Calculated properties

2H-NaTaS2; r2SCAN; total (electronic + ionic) dielectric constant 12
Li2Si3O7 [Cmc2_1]; r²SCAN+rVV10; total (electronic + ionic) dielectric constant 5
orthorhombic Sr2Si; r²SCAN+rVV10; total (electronic + ionic) dielectric constant 24
Li3Ca2MgAs3 [R3m]; r²SCAN+rVV10; total (electronic + ionic) dielectric constant 16